Simulation summary

compound, symmetry, system, method, surface energy per unit area [J/m^2]
B19 TiAu(100) slab, "Pmma, No. 51", 9.2 Å film, r2SCAN, 1.66